Simulation summary

According to r2SCAN, Fe2IrGa (F-43m, #216) has a site magnetic moment (max.) of 2.98 μ_B, a μ0M of 1.30 T, an absolute DOS spin polarization at EF of 45 % and an energy gain of the FM state over the most stable alternative spin configuration of 128 meV per magnetic atom.